Calculated properties

otherwise H-covered Si(110), band of the bend of SiH bonded to three Si (6 modes per cell) at the reacting site before the step Cl* + H* → HCl(g) (at two bonded surface atoms (Si-Cl and Si-H)), 1.3 nm² cell by rev-vdW-DF2 (remark: not checked against measurements) -> absolute IR intensity A per cell (E-field perpendicular to the surface) 3.7 km/mol
Σ5 (790)/(11 -3 0)[001] asymmetric tilt grain boundary in bcc Ta by PBEsol + Landauer transport (remark: the same calculation in r2SCAN missed its lab check) -> areal resistance 0.725 fΩ m², mean electron reflectivity seen from the (790) grain 55.9 %, mean electron reflectivity seen from the (11 -3 0) grain 57.1 %, Landauer conductance divided by cross-sectional area 0.7789 ×10¹⁵ S/m²
monoclinic Ga2O3, Sc-on-Ga substitution, charge 0, on the Ga site with 6 O at 1.94 to 2.07 Å, atom: O with 3 Ga at 1.86 to 2.07 Å and 1 Sc at 2.13 Å, 2.1 Å from the defect by HSE06 ΔSCF on r2SCAN geometries (remark: such values missed their lab check) -> oxygen 1s core-electron binding energy minus its value at the same site in the defect-free lattice -0.16 eV, ΔEB(O 1s) relative to the perfect-crystal O site average -0.06 eV
MnP-type MoAs (space group No. 62), r2SCAN-optimized geometry with lattice parameters b < a < c by LAK + Boltzmann transport with a constant relaxation time (remark: the same calculation in r2SCAN missed its lab check on Hall coefficients for a constant mean free path) -> ordinary low-field Hall coefficient RH for B ∥ a at 295 K (negative for electrons) -2.79 ×10⁻¹⁰ m³/C, normal Hall coefficient at 295 K (low field along b, negative for n-type conduction) -5.47 ×10⁻¹⁰ m³/C, weak-field ordinary Hall constant at 295 K for a c-axis field (positive if hole-like) 3.14 ×10⁻¹⁰ m³/C, ordinary Hall coefficient R0 in the weak-field limit at 295 K, averaged over directions (negative for electron-like carriers) -1.71 ×10⁻¹⁰ m³/C